According to LAK on r2SCAN geometries, an O atom (bonded to 1 In and 2 Ga; 3.40 Å from the defect) at interstitial H (charge -1; as a hydroxyl; nearest metals Ga at 2.3 Å, Ga at 2.5 Å, Ga at 2.6 Å, Ga at 2.7 Å and Ga at 2.9 Å) in amorphous In-Ga oxide (In:Ga = 1:5) (remark: such values missed their lab check; a learned potential made the glass; metals trap two of the electrons, and in HSE06 such forms are almost never as stable as charge +1; includes a lasting rearrangement of the glass) has a quadrupole coupling C_Q of ¹⁷O of 6.16 MHz.
According to PBE0-D3(BJ)//ωB97X-D3(BJ), the gas-phase dissociative electron attachment e⁻ + CrO2H(NMe2) → Cr(O)H(NMe2) + O⁻ (remark: not checked against measurements; the double hybrid and the other functionals disagree) has a thermochemical threshold energy at 0 K of 3.51 eV.
At the B3LYP-D4/C-PCM with 12 explicit outer waters level, aqueous [Ti(C2H4NO2)(OH)(H2O)3]²⁺ (octahedral, singlet, ligand bound by 1 O on N and 1 carbonyl O, protonated at amide N; ligand, in any protonation state: acetohydroxamate) shows a mean bond length from Ti to the ligand's O on N of 1.912 Å, a mean bond length from Ti to the ligand's carbonyl O of 2.111 Å, a mean bond length from Ti to hydroxide of 1.740 Å, a mean bond length from Ti to water of 2.054 Å, a number of hydrogen bonds donated to the outer waters of 8 and a number of hydrogen bonds accepted from the outer waters of 1.
According to PBEsol on HSE06 geometries, the Se–F complex (Se_Si–F_i) in c-Si (charge 0, spin 1/2, about Cs symmetry, nucleus: Se with 3 Si at 2.41 to 2.42 Å and 1 F at 2.50 Å, part of the defect, 2.42 Å from the atom with the most spin) (remark: probably depends on the cell's size; sensitive to the k-mesh) has a net spin on the atom (in its Voronoi cell) of 0.034 electrons.
According to rev-vdW-DF2, conversion of surface-bound Mo(N(CH3)2)4 into Mo(CH3NCH2)(N(CH3)2)3* and an adsorbed H atom on a (110) molybdenum surface with a coadsorbed CO layer of 9.1 per nm² (surface cell area 1.75 nm²) has a C-H distance in the transition state (breaking bond) of 1.66 Å, a magnitude of the transition state's imaginary frequency (rigid slab) of 628 cm-1, a net Bader charge on the adsorbate in the transition state of 1.19 e and a zero-point correction to the forward barrier of -0.14 eV.
According to rev-vdW-DF2 on r2SCAN+rVV10 geometries, the reaction Si-N + CH3OH → Si-OCH3 + H-N of one molecule with one Si-N bond in non-crystalline SiBCN with 8 atom % H (represented by Si28B24N54C8H10) (at one 1.77 Å bond picked for a low transition state, with the attacked Si bonded to 3 N and 1 C, and the leaving N to 1 H, 1 B and 1 Si at angles of 108° and 146° to the bond) (remark: not checked against measurements; the glass is a bond-switching model; other bonds change too; this glass's gap and easiest reactions may be those of defects) has an energy of the molecule beside the bond before it reacts (relative to the free gas and the empty glass) of -0.36 eV.
According to HISS, C_O point defect close to the interface of amorphous Al2O3 on amorphous InGaZn4O7 (a-InGaZn4O7 side of interface 1, d = 6.6 Å) (remark: one site in one model; the glass itself may hold the carrier; includes a wider rearrangement of the stack; the same calculation in HSE06 missed its lab check) has a transition level above valence band of amorphous InGaZn4O7 (+2/-2) of 3.18 eV.
According to ωB97M-V/SMD//B3LYP-D4 with no outer waters, the aqueous conversion of [Hg(NH2OH)2(H2O)3]²⁺ (distorted square pyramidal, singlet, ligand bound by 2 amine N, protonated at O on N ×2) to [Hg(NH2OH)2(H2O)2]²⁺ (seesaw, singlet, ligand bound by 2 amine N, protonated at O on N ×2) (balanced by liquid water; ligand, in any protonation state: hydroxylamine) (remark: not checked against measurements) has a standard Gibbs energy change at 25 °C of 6.0 kJ/mol.
At the DD-r2SCAN level, Nb on Ga's site in zinc-blende GaP in F-43m (net spin 1 μB at charge +1 and 2 μB at charge 0) (remark: such values missed their lab check) shows a relaxation energy (charge +1, from the geometry of charge 0) of 0.12 eV, a Huang Rhys factor (charge +1, from the geometry of charge 0) of 4.3, an effective phonon energy (charge +1, along the +1/0 configuration coordinate) of 25 meV, a relaxation energy (charge 0, from the geometry of charge +1) of 0.12 eV, a Huang Rhys factor (charge 0, from the geometry of charge +1) of 4.2 and an effective phonon energy (charge 0, along the +1/0 configuration coordinate) of 26 meV.
According to rev-vdW-DF2, the band of the C-C stretch of CH bonded to two C and Ru (mixed with the bend of CH bonded to two C and two Ru; the 2nd highest in wavenumber of 4 such; one mode per cell) at the reacting site after the step RuCp2 → C10H9Ru* + H* (RuCp2 dissociates at a C-H bond of a ring) on pristine Ru(0001) slab (cell area 1.0 nm²) (remark: not checked against measurements; the product may have lower forms) has an infrared intensity (per cell, field normal to the surface) of 1.1 km/mol.
According to PBEsol on HSE06 geometries, a Zn atom occupying a Sn lattice site in rutile SnO2 in #136 (charge +1, spin 3/2, about Cs symmetry, nucleus: Sn with 6 O at 2.03 to 2.07 Å, 4.71 Å from the atom with the most spin, mean of 2 alike) (remark: a lower, rearranged state exists; not a gapped ground state in this method; the isotropic part lacks core polarization) has an isotropic ¹¹⁹Sn hyperfine coupling a of 18.1 MHz and an axial ¹¹⁹Sn hyperfine coupling b (A∥ = a + 2b) of -0.04 MHz.
At the r2SCAN with HSE06 band edges level, interstitial Ta in Al7BN8 in Cm (an ordered alloy) (remark: a lower state may be missing; a further charge may be stable) shows a highest stable charge of 5 e.
At the r2SCAN+rVV10//rev-vdW-DF2 level, the reaction Ti(N(CH3)2)3(Cp)* + H* → Ti(N(CH3)2)3* + CpH* on Si-terminated C54-TiSi2(111) precovered with 13.2 H per nm² (1.82 nm² cell) (remark: the same calculation in rev-vdW-DF2 missed its lab check on clean surfaces' barriers; the layer has a lower arrangement that the search missed; the surface itself rearranges; the layer rearranges into a lower form than its reference; the search may have missed a lower arrangement of the layer; may include a further rebuilding of the surface; the clean surface's value is doubtful; the barrier may be too low, as DFT didn't follow the whole path; only an estimate, as no saddle converged; it binds differently on the clean surface; the clean surface's cell may differ in width) shows an energy of the transition state less that on the clean surface, both relative to the gas of -0.01 eV.
According to r²SCAN, an O atom (bonded to 2 In and 2 Zn; 3.53 Å from the defect) at interstitial H (charge +1; as a hydroxyl; nearest metals Zn at 2.3 Å, In at 2.5 Å, In at 2.5 Å, In at 2.7 Å and In at 2.8 Å) in amorphous In-Zn oxide (In:Zn = 1:3) (remark: such values missed their lab check; a learned potential made the glass) has a quadrupole coupling C_Q of ¹⁷O of -2.68 MHz and a field-gradient asymmetry η of 0.55.
According to r2SCAN+rVV10//rev-vdW-DF2, the reaction Rh(EtCp)(cod)* → Rh(cod)* + (EtCp)* on Rh(111) precovered with 5.7 NH per nm² (1.57 nm² cell, cod: 1,5-cyclooctadiene) (remark: the same calculation in rev-vdW-DF2 missed its lab check on clean surfaces' barriers; the clean surface's value is doubtful; the saddle is mainly another motion than the bond's breaking; the slab's lower magnetic state isn't used; it binds differently on the clean surface) has an energy of the transition state less that on the clean surface, both relative to the gas of 1.13 eV.
At the HSE06 level, the C–C complex (C_S–C_S) in 2H-MoS2 in #194 (2H polytype, at the measured lattice, charge -1, D3h symmetry, local vibrational mode: the 3rd highest of 5, shared by the defect's C and C, 2-fold degenerate) shows a harmonic wavenumber of 649 cm-1.